Simulation summary

InP, hafnium atom occupying an indium lattice site, on 1 of 16 sublattice sites; PBEsol; substitutional energy 0.3 eV
CuTaNbSb3 (#24); HSE06 (remark: doubtful: it includes the strain energy of another functional's geometry); ΔH_mix relative to CuNb2Sb3 (P-4m2) and CuTa2Sb3 (P-4m2) -1.578 meV atom⁻¹